Simulation summary

| compound | space group | case | theory | remark | specific surface energy [J m⁻²] |
|---|---|---|---|---|---|
| trigonal ordered Cd0.5Zn0.5S0.5Se0.5(11-20) | P3m1 | 4.1 Å thick | GGA-PBEsol | doubtful: it includes the strain energy of another functional's geometry | 0.24 |